Simulation summary

Within r²SCAN+SOC, p-type carriers in Ba3Si6O9N4 (P3, trigonal) (remark: The holes are so heavy that they may hop rather than move in bands, which the calculation assumes) is found to have a max. power factor/τ (T = 300 K) of 9.6 ×10¹⁰ W/(m K² s), a max. power factor/τ (T = 600 K) of 10 ×10¹⁰ W/(m K² s) and a max. power factor/τ (T = 900 K) of 9.4 ×10¹⁰ W/(m K² s).

Ag2MgSnSe4 (I-42m) was studied in r²SCAN+rVV10 and r²SCAN (remark: signs depend on the cell's orientation), where its piezoelectric constant e14 equals -0.24 C m⁻² and its piezoelectric constant e36 equals -0.22 C m⁻².

Electrons in Sr2Zn3O5 (Immm) was studied in HSE06+SOC, where its Seebeck coefficient at 900 K and a carrier concentration of 1e+18 cm⁻³ equals -502 μV K⁻¹, its Seebeck coefficient at 900 K and a carrier concentration of 1e+19 cm⁻³ equals -307 μV K⁻¹ and its Seebeck coefficient at 900 K and a carrier concentration of 1e+20 cm⁻³ equals -134 μV K⁻¹.

Ca2Ga2Se2S3 (P-3m1) was studied in r²SCAN+SOC, where its a-axis electrical conductivity per relaxation time σ/τ of the undoped material at 900 K equals 0.0029 ×10¹⁸ per Ω m s and its c-axis electrical conductivity per relaxation time σ/τ of the undoped material at 900 K equals 0.00032 ×10¹⁸ per Ω m s.

Within r2SCAN, In5RhHo (P4/mmm, tetragonal) is found to have a critical temperature T_c (Coulomb pseudopotential μ* = 0.10, 4f moments excluded) of 0.00 K and a critical temperature T_c (Coulomb pseudopotential μ* = 0.16, 4f moments excluded) of 0.00 K.

NbBa3NaO6 (R-3c, rhombohedral) (T = 300 K) was studied in r2SCAN, where its lattice thermal conductivity equals 3.2 W/m·K, its k_L (no isotope scattering) equals 3.2 W/m·K, its lattice thermal conductivity at a grain size of 100 nm equals 2.2 W/m·K, its lattice heat diffusivity equals 1.5 mm²/s, its constant-volume heat capacity equals 2.14 MJ/(m³ K) and its specific-heat-weighted anharmonic phonon linewidth in percent of frequency equals 2.9.

Ag2AuAlF6 (C2/m) (at 300 K) was studied in r2SCAN, where its force from third-order IFCs as % of that from second-order IFCs at classical thermal displacements equals 20, its percentage share of four-phonon interactions in the scattering of heat-conducting phonons equals 26 and its coherence contribution to lattice thermal conductivity in percent equals 20.

Within r2SCAN, MgScO4B (Pnma, orthorhombic) (T = 300 K) is found to have a lattice thermal conductivity of 6.5 W/m·K, a k_L (no isotope scattering) of 6.6 W/m·K, a lattice thermal conductivity at a grain size of 100 nm of 4.8 W/m·K, a lattice heat diffusivity of 2.4 mm²/s, a constant-volume heat capacity of 2.67 MJ/(m³ K) and a specific-heat-weighted anharmonic phonon linewidth in percent of frequency of 2.4.